Simulation summary

| Compound | Case | Method | Frequency of the lowest Γ-point optical mode (negative values denote imaginary frequencies) [cm⁻¹] | Average high-frequency dielectric constant | Direction-averaged n(0) |
|---|---|---|---|---|---|
| layered LiNbO₂ | uniaxial [112̄0] strain of -3% | r2SCAN meta-GGA | 70.63 | 8.181 | 2.860 |